Simulation summary

| crystal | system | functional | remark | Arrhenius desorption activation energy of the intact molecule at 250 °C [eV] | log10 A (s⁻¹), molecular desorption, 250 °C | log10 of the rate coefficient for molecular desorption in s⁻¹ at 150 °C | log10 of the rate coefficient for molecular desorption in s⁻¹ at 250 °C | log10 of the rate coefficient for molecular desorption in s⁻¹ at 350 °C |
|---|---|---|---|---|---|---|---|---|
| amorphous SiO$_2$ with 4.1×10¹⁴ OH/cm² | bis(cyclopentadienyl)ruthenium adsorbed on a full inhibitor layer of acetic acid (bound by AcOH + OH* → C2H3O2* + H2O; 3.4 per nm²), less one molecule per cell,, 1.45 nm² periodic slab model | transition-state theory on r2SCAN+rVV10 | not checked against measurements; one patch of a glass that a learned potential made; the slab has a lower form; with estimated vibrations | 0.49 | 16.3 | 10.4 | 11.6 | 12.3 |